Computed values

rev-vdW-DF2 run on CHCHC* + O* -> CCHC* + OH* on Ru (0001) (remark: this method missed its lab check) finished: barrier height from the separately adsorbed reactants = 1.75 eV
RPBE//rev-vdW-DF2 run on reaction Ir(acac)(CO)2* → Ir(acac)(CO)* + CO* on Si-terminated IrSi(011) (axes b < a < c), acac: acetylacetonate (remark: the saddle has no imaginary mode on a rigid slab) finished: forward activation barrier from the adsorbed reactant = 0.10 eV, transition-state energy referenced to the vapor-phase reactant = -0.57 eV